First-principles data

PBEsol on HSE06 geometries gives a F-for-O substitution paired with a N-for-O substitution in baddeleyite (ZrO2) (charge -1, spin 1/2, on the O site with 4 Zr at a mean 2.21 Å and the O site with 3 Zr at a mean 2.09 Å, about C1 symmetry, nucleus: Zr with 7 O at 2.08 to 2.26 Å, 3.24 Å from the atom with the most spin) (remark: hardly checked against measurements for such a metal; the orbital term is left out, and may be large; the isotropic part lacks core polarization) an axial hyperfine parameter b of ⁹¹Zr (defined by A∥ = a + 2b) of -6.47 MHz.